tantalum digermanide [I4/mmm] was studied in DFT-r2SCAN, where its density of states within about 0.2 eV of the Fermi level equals 0.259 states/eV per atom and its mean Fermi velocity equals 8.459 10⁵ m/s.
Within DFT-PBEsol, Na2CuP [Cmcm] is found to have an energy of formation of -0.3 eV/atom.
Within MACE-MPA-0 (machine-learned potential), ordered Al0.5InGa0.5O3 [R3] (remark: without LO-TO splitting) is found to have a top optical phonon of 628 cm-1.
Within DFT-PBEsol, K2MgPbO4 [F-43m] is found to have a theoretical smallest direct gap of 1.113 eV.
Within DFT (LDA), BiNb2SbS4 [P-3m1] is found to have a density of states within about 0.2 eV of the Fermi level of 0.245 states/eV per atom.
Within PET-OMAD-S (machine-learned potential), CaGa2As2 [R-3m] (+1% axial strain in the [11-20] direction) is found to have a lowest optical phonon at the zone centre (negative if imaginary) of 72.36 cm⁻¹.
A 2D form of ordered W0.25Mo0.75S0.25Se1.75 was studied in DFT-r2SCAN, where its hole mass (harmonic mean over directions) equals 0.544 m_e.
Within MACE-MPA-0 (machine-learned potential), InAl5N6 [Cm] is found to have an energy of formation of -1.2 eV/atom.